First-principles data

compound	space group	case	theory	remark	energy relative to the ferromagnetic start [meV per Co atom]
dhcp cobalt	-	without spin polarization	rMS-RPBEl	doubtful: it includes the strain energy of another functional's geometry	311.3
Co2AgAl4 intermetallic	R-3m, No. 166	without spin polarization	r²SCAN-L	doubtful: it includes the strain energy of another functional's geometry	161.9
CoGaB2O6	R-3, No. 148	without spin polarization	r²SCAN	doubtful: it includes the strain energy of another functional's geometry	-547.4
CoSeS	Pmn21	no spin	optB86b-vdW	doubtful: it includes the strain energy of another functional's geometry	0.24
Co6N	P-31m	no spin	LDA	doubtful: it includes the strain energy of another functional's geometry	113.2
CoPtBr6 (cobalt platinum bromide)	C2/m, No. 12	↑↓↑↓ spin stacking of (110) planes	HSE	doubtful: it includes the strain energy of another functional's geometry	0.45